KHP<sub>2</sub>O<sub>6</sub> (P1) by r²SCAN -> net spin moment 0.0 μB per atom
MgLi<sub>2</sub>GeO<sub>4</sub> (Pmn2<sub>1</sub>) by r2SCANh -> net spin moment 0.0 μB per atom
CoLi<sub>2</sub>O<sub>3</sub> (P2<sub>1</sub>/m) by r2SCAN+U -> net spin moment 0.0 μB per atom
VAg<sub>4</sub>KO<sub>4</sub> (F-43m) by r2SCAN+rVV10 -> net spin moment 0.0 μB per atom
TaRb<sub>3</sub>Se<sub>4</sub> (R3c) by PBE -> net spin moment 0.0 μB per atom
TiSrO<sub>3</sub> (Imma) by PBE -> net spin moment 0.0 μB per atom
WTa<sub>4</sub>B<sub>5</sub> (Cmcm) by PBE -> net spin moment 0.0 μB per atom
YHTe (P-6m2) by r2SCAN+rVV10 -> net spin moment 0.0 μB per atom
Cd<sub>2</sub>Li<sub>2</sub>Se<sub>3</sub> (P4<sub>2</sub>/nmc) by r²SCAN -> net spin moment 0.0 μB per atom
Co<sub>2</sub>Cs<sub>2</sub>O<sub>5</sub> (P6<sub>3</sub>) by r2SCAN+U -> net spin moment 0.0 μB per atom
Cs2CuAuO2 (Fmmm) by r²SCAN -> net spin moment 0.0 μB per atom
MgI2 (P-3m1) by PBE -> net spin moment 0.0 μB per atom